Q: What does PBEsol on rescaled r²SCAN geometries give for a substrate-free layer, 1.49 nm thick, parallel to the (0001) plane of hexagonal Ru (P63/mmc) (7 atomic layers) (remark: not checked against measurements)?
A: The energy per atom relative to the bulk crystal at 0 K is 0.339 eV/atom and the energy relative to bulk, normalised to the nominal surface area (T = 0 K) is 3.02 J m⁻².